Calculated properties

At the DFT-r2SCAN level, La on Mo's site in Mo3Al in Pm-3n shows a Bader charge on La of 0.48 e, an atomic magnetic moment of lanthanum of 0 μB, a V_rel of 14.0 Å³, a minimum La-Mo distance of 2.54 Å and a minimum La-Al distance of 2.87 Å. At the RPBE-D3//r²SCAN+rVV10 level, adsorbed WF₆ on the hydroxylated (001) surface of monoclinic ZrO₂, with 7.5 bridging OH groups per nm² (coverage 0.93 per nm², intact) (remark: not checked against measurements; at best metastable, as a reacted form is lower in r2SCAN+rVV10) shows an E_slab+ads − E_slab − E_ads,free of -0.65 eV. According to r²SCAN+rVV10, a free-standing (101) film of 3 cation layers cut from tetragonal (P42/nmc) Hf0.5Zr0.5O2 (indexed on a 3.6 × 3.6 × 5.2 Å cell, Hf and Zr in alternate planes, with 4 × (O replaced by 2 F) on each face per 45 Å² cell) (remark: not checked against measurements; it may have no barrier to the lower form; only metastable) has a mean bond length in cation plane 1 from the higher-E_vac surface of 2.084 Å, a mean bond length in cation plane 2 from the higher-E_vac surface of 2.174 Å and a mean bond length in cation plane 3 from the higher-E_vac surface of 2.078 Å. At the DD-PBE0 on HSE06 geometries level, B on C's site next to Ga on Si's site in 4H-SiC in P63mc (4H polytype, charge -1, spin 1/2, on the hexagonal site of Si and the quasi-cubic site of C, about Cs symmetry, nucleus: C with 4 Si at 1.88 to 1.90 Å, 2.99 Å from the atom with the most spin) shows a ¹³C isotropic hyperfine parameter a_iso of 12.3 MHz, a ¹³C anisotropic hyperfine parameter b (A∥ = a + 2b) of 3.64 MHz and a site spin magnetisation (Voronoi-cell integration) of 0.035 electrons. At the PBEsol (partly with r²SCAN force constants) + T-matrix and Boltzmann transport level, Br substituting for O in IGZO in R3m, rhombohedral (ordered model, (1 Ga + 3 Zn)-coordinated O site, charge +1, no free-carrier scattering, averaged over directions) (remark: the same calculation in r2SCAN missed its lab check on dopants that give free carriers; the defect's scattering is probably a little low; the real, disordered material conducts heat much less well) shows a lattice thermal conductivity at room temperature for a defect concentration of 1 × 10¹⁷ cm⁻³ of 22.7 W/m-K, a κ_L at room temperature with 1 × 10¹⁸ defects/cm³ of 22.6 W/m-K, a phonon contribution to the thermal conductivity at room temperature with 1 × 10¹⁹ defects per cm³ of 21.6 W/m-K, a 300 K lattice thermal conductivity at a defect density of 1E20 cm-3 of 17.5 W/m-K and a phononic thermal conductivity at room temperature with 1 × 10²¹ defects per cubic centimetre of 10.8 W/m-K. At the PBEsol on HSE06 geometries level, Al on Ge's site next to Si on Ge's site in alpha-quartz GeO2 in P3121 (charge +1, spin 1, about C1 symmetry, nucleus: O with 1 Si at 1.70 Å and 1 Al at 1.82 Å, 2.87 Å from the atom with the most spin) shows an isotropic ¹⁷O HFCC of -9.32 MHz, an anisotropic part b of the ¹⁷O hyperfine interaction (A∥ = a_iso + 2b) of -37.9 MHz, a ¹⁷O quadrupole coupling constant of -6.77 MHz and a site spin magnetisation (Voronoi-cell integration) of 0.509 electrons. At the DFT-HSE06 level, V_Al near the interfaces of SiO₂ on polar-terminated Al₀.₂₅Ga₀.₇₅N (1.4 Å into the Al0.25Ga0.75N from interface 2, the N face, (000-1), of Al0.25Ga0.75N against SiO2, at a site bonded to 4 N) (remark: one site in one model; the defect moves or rebonds away from this site; includes a wider rearrangement of the stack; not converged with the cell's size; this method missed its lab check) shows a (+3/+2) charge transition level above the VBM of Al₀.₂₅Ga₀.₇₅N of 1.15 eV, a trap level (+3/+2) below E_C of Al₀.₂₅Ga₀.₇₅N of 2.57 eV, a thermodynamic transition level ε(+3/+2) relative to the valence band maximum of amorphous SiO₂ of 2.04 eV, a thermodynamic transition level (+3/+2), energy below the conduction band minimum of amorphous SiO₂ of 5.43 eV, a (+2/+1) charge transition level above the VBM of Al₀.₂₅Ga₀.₇₅N of 1.25 eV and a trap level (+2/+1) below E_C of Al₀.₂₅Ga₀.₇₅N of 2.47 eV. At the PBEsol on r²SCAN geometries level, Na migration by the vacancy mechanism in ZrC in Fm-3m (on Zr's site, paired with a vacancy of Zr) (remark: the same calculation in r2SCAN missed its lab check) shows a diffusion activation energy at constant vacancy concentration of 2.57 eV. According to r²SCAN on r²SCAN+rVV10 geometries, a Cl atom (in Cl3Si; bonded to Si, and to Pd of the surface) of reacted SiHCl3 (split into Cl3Si (on Pd) and H (on Pd)) on adsorbate-free Pd(111) (coverage 0.95 per nm²) (remark: other products may be lower) has a ground-state Bader charge of Cl of -0.61 e, a Bader charge of Cl with the core hole (hole charge included) of -0.05 e and an adsorbate Bader electron gain in the core-hole state (overstates charge transfer) of 0.60. According to collision-limit rate theory on CCSD(T)//ωB97X-D3(BJ), the gas-phase proton-transfer reaction Ta(NH₂)₃F₂ + NH₃ → Ta(NH₂)₄F + HF (remark: the same calculation in ωB97M-V missed its lab check on rates; no saddle was found, and the real rate may be far lower) has an upper-bound log₁₀[k_∞(100 °C)/(cm³ molec⁻¹ s⁻¹)] of -23.8, an upper-bound log₁₀[k_∞(200 °C)/(cm³ molec⁻¹ s⁻¹)] of -20.7, an upper-bound log₁₀[k_∞(300 °C)/(cm³ molec⁻¹ s⁻¹)] of -18.7 and an upper-bound log₁₀[k_∞(400 °C)/(cm³ molec⁻¹ s⁻¹)] of -17.3. According to ωB97M-V/SMD//B3LYP-D4, the cleavage of the Al–O bond of the aluminum silicate cluster model Al(OH)₂(H₂O)-OSi(OH)₃ by OH⁻ in water (3 further explicit waters, etchant at 1 mol/L, hydrolysis) (remark: this method missed its lab check; includes the metal's uptake of water; the metal may hold too few waters; forms with a further bridge, which can be much lower, were left out) has an E_el(reactant complex) − E_el(separated reactants) of -165.4 kJ/mol, a ΔE_elec(TS, Al–O cleavage) vs. separated reactants of -109.2 kJ/mol and an E_elec(PC) rel. to isolated reactants of -140.6 kJ/mol. According to DFT-r2SCAN, an O atom (bonded to 4 Ga; 3.94 Å from the defect) at an O vacancy holding two H (charge +2; as one H on metal and a hydroxyl; the missing O was bonded to 3 Ga; nearest metals Ga at 1.8 Å, Ga at 2.1 Å, Ga at 2.1 Å, Ga at 3.1 Å and Ga at 3.6 Å) in amorphous InGaO_x (In/Ga = 1/5) (remark: not checked against measurements; a learned potential made the glass; without the cell's charged background, about 0.2 eV higher per unit of positive charge; with the core hole its sign may differ) has an O 1s binding energy shift in the initial-state approximation, relative to the O mean in the pristine film of 0.43 eV and an O 1s BE shift (initial state only, same atom, defective minus pristine) of 0.10 eV. At the PBEsol on HSE06 geometries level, a complex of Sr substituting for Hf and H in an interstitial position in hafnium(IV) oxide in Pca2₁, orthorhombic (charge 0, spin 1/2, about C1 symmetry, nucleus: Hf with 7 O at 2.01 to 2.27 Å, 3.99 Å from the atom with the most spin) (remark: this charge is never the stable one; the electron may be partly the host's own; the isotropic part lacks core polarization) shows a Hf-177 isotropic HFCC of 14.8 MHz and a dipolar ¹⁷⁷Hf hyperfine coupling constant T (A∥ = a_iso + 2T) of 5.37 MHz. According to ωB97M-V//r²SCAN+rVV10, the reaction Si-H* + Sb(OEt)3 → Si-Sb(OEt)2* + EtOH (ligand exchange on a hydrogen-ended surface) on Si(100)-(2×1), with one H on each dimer atom (1.18 nm² cell) (remark: not checked against measurements) has a transition-state energy relative to the adsorbed state of 1.11 eV, a saddle-point energy relative to the separated reactants of 0.39 eV and a reverse barrier from the adsorbed products of 0.19 eV. At the r²SCAN+rVV10//rev-vdW-DF2 level, the reaction SiH* → H* + Si* on Si-terminated Mo3Si(110) precovered with 8.9 C per nm² (1.35 nm² cell) (remark: not checked against measurements; the surface itself rearranges; the layer rearranges into a higher form than its reference, and a lower one may exist; an adsorbed atom has sunk below the surface; an adsorbed state may be short-lived; may include a further rebuilding of the surface) shows an energy of reaction with all species adsorbed separately of -0.40 eV. According to DFT-r2SCAN, a Ga atom (bonded to 4 O at 1.80 to 1.93 Å) in amorphous In-Ga-Zn oxide (In:Ga:Zn = 1:3:6) (defect-free, quenched sample 6) (remark: such values missed their lab check; a learned potential made the glass) has a ⁷¹Ga NMR quadrupolar coupling parameter C_Q of -21.2 MHz and a quadrupolar asymmetry parameter η_Q of 0.56. According to r²SCAN+rVV10, Co in an interstitial position in α-diarsenic triselenide has a QTAIM charge of the Co atom with the defect in the +1 charge state of 0.62 e, a QTAIM charge of the Co atom with the defect in the 0 charge state of 0.41 e, a QTAIM charge of the Co atom with the defect in the -1 charge state of 0.24 e and a QTAIM charge of the Co atom with the defect in the -2 charge state of 0.31 e. At the TASK level, Si on Hf's site near the interface of monoclinic HfO2(001) on amorphous SiO2 (3.9 Å into the monoclinic HfO2 from interface 1, at a site bonded to 7 O) (remark: one site in one model; includes a wider rearrangement of the stack; involves a charge at which the stack's own anions bond to each other; the same calculation in HSE06 missed its lab check) shows a Fermi level above the monoclinic HfO₂ VBM at which charge states +2 and 0 have equal formation energy of 0.84 eV. At the DFT-HSE06 level, K substituting for Zn in zinc blende ZnTe shows a K–Te nearest-neighbour bond length for charge +1 of 3.30 Å, a Δr(K) from the lattice site, q = +1 of 1.40 Å, a K–Te nearest-neighbour bond length for charge 0 of 3.03 Å and a Δr(K) from the lattice site, q = 0 of 1.25 Å. According to DFT-r2SCAN, an O atom (bonded to 2 Ga and 1 Zn at 1.81 to 1.95 Å) (the lower in coupling of 2 such) in amorphous GaZnO_x (Ga/Zn = 1/1) (defect-free, quenched sample 7) (remark: such values missed their lab check; a learned potential made the glass) has a C_Q(¹⁷O) of 4.27 MHz and a quadrupolar asymmetry parameter η_Q of 0.37. At the DFT-PBEsol level, N on S's site next to W on Mo's site in 2H-MoS2 in P63/mmc (2H polytype, at the measured lattice, charge 0, Cs symmetry, local vibrational mode: the 2nd highest of 3) shows a harmonic wavenumber of 569 cm⁻¹. At the rev-vdW-DF2 level, CH₂ adsorbed on the CH₃-precovered (7.9 nm⁻²), Al/Rh-terminated RhAl(110) surface (1.01 nm² cell) shows a shortest interfacial C–Al bond, adsorbate C to surface Al of 2.08 Å, a shortest interfacial C–Rh bond, adsorbate C to surface Rh of 2.40 Å and an intramolecular C–H bond length of the adsorbed species of 1.11 Å. At the DFT-PBEsol level, the band of the Si-O stretch of OH bonded to Si (mixed with the motion of the slab's own bonds; the lower in wavenumber of 2 such; 4 modes per cell) at the reacting site before the step O-H* + SiMe3(OEt) → O-SiMe2(OEt)* + CH4 on amorphous SiO₂ surface with 4.1 OH groups per nm² (1.5 nm² cell) (remark: one small patch, and a learned potential made the glass) shows a bond length averaged over the stretching bonds of 1.632 Å. According to harmonic transition-state theory on r²SCAN+rVV10//rev-vdW-DF2, the reaction SiH3N(CH3)2* → SiH2N(CH3)2* + H* on Si-terminated CoSi2(111) precovered with 2.7 Me-amd per nm² (1.49 nm² cell, Me-amd: N,N'-dimethylacetamidinate) (remark: the same calculation in rev-vdW-DF2 missed its lab check on clean surfaces' barriers; the layer has a lower arrangement that the search missed; may be too fast, as any rise to the separated fragments isn't counted) has a log10 of the reactive sticking probability at 300 °C, assuming no blocking by the layer of -6.6.